First-principles data

smithsonite (zinc(II) carbonate), at 20 GPa by r2SCAN -> hole effective mass (harmonic mean over directions) 1.579 m_e